First-principles data

At the DFT (r2SCAN) level, Pd6AuCu2Sn3 (Pmmm) ((010) biaxial strain, ε = -2.25%) shows a longest Cu–X distance (X = first-shell neighbor) of 2.859 Å and a strain along the (010) plane normal of 3.153 %.
According to TM, Nb4Cr (I4/m) has a calculated bandgap energy of 0.0 eV.
According to r2SCAN-L, HgGa4As4Se (R3m) has a calculated direct gap E_g,dir of 0.314 eV.
According to HISS, V3In (P4/mmm) has a frequency of the lowest Γ-point optical mode (negative values denote imaginary frequencies) of 126.7 cm⁻¹.